## ordered Sn0.25Si0.75C (#156), +1.5% (0001) biaxial strain
LAK results
energy relative to the unstrained cell: 7.839 meV/atom
mean in-plane stress, positive in tension: 6.957 GPa

## TaNbN2 (P-6m2), at 6 GPa
LDA results
density of states at the Fermi level: 0.183 states/eV per atom
mean Fermi velocity: 4.780 10⁵ m/s